Calculated properties

Ni5Pt in P-6m2, +0.75% biaxial strain parallel to (0001) by PET-OMat-S (machine-learned potential) → cell volume per atom 12.0 Å³ per atom
TaScO4 in Pnc2 by HSE06 hybrid DFT → calculated energy gap 5.29 eV
Cu3Au3Ti2ZrHf3 in Cmm2, -1.2% strain applied along the [001] axis by HSE06 hybrid DFT → calculated energy gap 0.00 eV
Zr2In2N in R-3m by GGA-PBEsol → cell volume per atom 18.8 Å³ per atom